Simulation summary

compound & space group & case & functional & binding energy of the lowest direct exciton [eV] & energy of the lowest bright exciton [eV] & refractive index at 589 nm with excitons & experimental value \\
\hline
C2HgN2 & I-42d & at 2 GPa & HSE06+BSE & 1.374 & 5.124 & 1.811 & C2HgN2 (tetragonal, I-42d) at ambient pressure: refractive index 1.645 (at 589 nm, single value for anisotropic crystal) \\